DFT results

Crystal  Functional  Calculated band gap [eV]  observed
ThCr2Si2-type BaCu₂S₂  GGA-PBE  0.51  BaCu2S2 (α, Pnma): band gap 2.3 eV